DFT results

compound, space group, system, theory, density of broken bonds [per nm²], longitudinal elastic stiffness along the plane's normal [GPa]
PbS (lead sulfide), Fm-3m, "cleavage on the (111) plane, cut between atomic planes 1.73 Å apart, with Pb outermost on one side and S on the other", r2SCAN, 19.4, 85